Calculated properties

DFT-HSE06 predicts that AlPbO3 (P-31m) (+0.5% uniaxial strain along [11-20]) has a mean atomic volume of 14.7 Å³ per atom. r2SCAN+rVV10 gives monoclinic NiCoF2Br2 (Pm) a magnetic moment of 0.83 μB/atom.